DFT results

r²SCAN gives YRh$_2$Si$_2$ in I4/mmm an E$_f$ of -1.19 eV per atom.
r²SCAN+U gives LiWO2 in C2/c an E$_f$ of -1.83 eV per atom.
r²SCAN predicts that anti-ThCr2Si2-type La$_2$BiO$_2$ has an E$_f$ of -2.94 eV per atom.
r²SCAN+rVV10 predicts that BaTeF$_6$ in P2$_1$/c has an E$_f$ of -3.07 eV per atom.
r²SCAN+rVV10 gives YRhTe in F$\bar{4}$3m an E$_f$ of -1.25 eV per atom.
r²SCAN+rVV10 predicts that K$_2$Sb$_4$S$_7$ in C2/c has an E$_f$ of -0.67 eV per atom.
r²SCAN gives K2PdV2O7 in C2/c an E$_f$ of -2.20 eV per atom.
r²SCAN predicts that BaPb$_3$O in P4/nmm has an E$_f$ of -1.02 eV per atom.